Simulation summary

## Ag at the Σ9 (114)[1-10] symmetric tilt grain boundary in fcc Cu, substituting for Cu, 0.92 solute atoms per nm²
LAK + Landauer transport results
remark: the same calculation in r2SCAN missed its lab check on pure metals' clean boundaries; a lower structure may exist; may not be converged
solute-induced increase in specific grain boundary resistance: 0.004 fΩ m²
specific resistance (resistance × area): 0.126 fΩ m²
average electron reflection coefficient: 12.5 %
Landauer conductance per unit cross-sectional area: 0.9894 ×10¹⁵ S/m²

## N solute at the Σ9 (114)[1-10] STGB in bcc W, at interstitial sites, 2.35 atoms nm⁻² of solute
r2SCAN + Landauer transport results
remark: this method missed its lab check on pure metals' clean boundaries; the functionals differ widely on the added resistance; may not be converged
solute-induced increase in specific grain boundary resistance: 0.14 fΩ m²
specific resistance (resistance × area): 1.47 fΩ m²
average electron reflection coefficient: 56.1 %
Landauer conductance per unit cross-sectional area: 0.3822 ×10¹⁵ S/m²

## S-decorated (11-22)[1-100] symmetric tilt grain boundary in hcp Ru, substitutional at Ru site, 4.23 solute atoms/nm²
LAK + Landauer transport results
remark: the same calculation in r2SCAN missed its lab check on pure metals' clean boundaries; may not be converged
solute-induced increase in specific grain boundary resistance: 0.355 fΩ m²
specific resistance (resistance × area): 0.748 fΩ m²
average electron reflection coefficient: 55.7 %
Landauer conductance per unit cross-sectional area: 0.7449 ×10¹⁵ S/m²

## Sn at the Σ9 symmetric tilt GB in fcc Rh with boundary plane (114) and tilt axis [1-10], substitutional at Rh site, 0.82 solute atoms/nm²
LAK + Landauer transport results
remark: the same calculation in r2SCAN missed its lab check on pure metals' clean boundaries; may not be converged
solute-induced increase in specific grain boundary resistance: 0.048 fΩ m²
specific resistance (resistance × area): 0.447 fΩ m²
average electron reflection coefficient: 51.7 %
Landauer conductance per unit cross-sectional area: 1.156 ×10¹⁵ S/m²

## H interstitial at the asymmetric Σ75 (3 -4 0)/(2 -11 10) grain boundary in bcc Mo (52.2°), 210 sites prescreened with a machine-learned potential, this one at rank 190 from the most stable, 0.67 solute atoms per square nanometre
r2SCAN + Landauer transport results
remark: this method missed its lab check on pure metals' clean boundaries
solute-induced increase in specific grain boundary resistance: 0.003 fΩ m²
specific resistance (resistance × area): 0.948 fΩ m²
mean reflection coefficient for electrons arriving from the (3 -4 0) grain: 53.1 %
mean reflection coefficient for electrons arriving from the (2 -11 10) grain: 52.4 %
Landauer conductance per unit cross-sectional area: 0.5565 ×10¹⁵ S/m²

## substitutional Ta on Ni sites at the Σ3 (111)[1-10] STGB in CsCl-structured NiAl, with 3.52 solute atoms per square nanometre
r2SCAN + Landauer transport results
remark: this method missed its lab check on pure metals' clean boundaries; the solute changed the boundary's structure; may not be converged
solute-induced increase in specific grain boundary resistance: 0.848 fΩ m²
specific resistance (resistance × area): 1.55 fΩ m²
average electron reflection coefficient: 62.6 %
Landauer conductance per unit cross-sectional area: 0.4044 ×10¹⁵ S/m²